DFT results

compound & symmetry & method & result \\
\hline
Rb$_2$Zn(SeO$_3$)$_2$ & R$\bar{3}$m & DFT (r2SCAN) & Rb-site V$_{zz}$ -3.29 ×10²¹ V/m²; η$_Q$(Rb) 0.00; modulus of the rubidium nuclear quadrupole coupling e²Qq/h 10.6 MHz; frequency of the uppermost Rb NQR line 5.31 MHz; Zn-site V$_{zz}$ -0.23 ×10²¹ V/m²; η$_Q$(Zn) 0.00 \\
HfNb$_6$Sn$_6$ & P6/mmm & DFT (r2SCAN) & Hf-site V$_{zz}$ -11.0 ×10²¹ V/m²; η$_Q$(Hf) 0.00; modulus of the hafnium nuclear quadrupole coupling e²Qq/h 898 MHz; frequency of the uppermost Hf NQR line 192 MHz; Nb-site V$_{zz}$ -12.5 ×10²¹ V/m²; η$_Q$(Nb) 0.80 \\